{"compound": "Zn0.3125Cd0.5Mg0.1875S/ZnSe0.875Te0.125 on ZnSe0.9375Te0.0625(001)", "method": "HSE06 with spin–orbit coupling", "electron barrier from the first layer into the second [eV]": 0.342, "hole barrier from the first layer into the second [eV]": -1.047, "calculated first layer's gap [eV]": 2.777, "calculated second layer's gap [eV]": 2.073}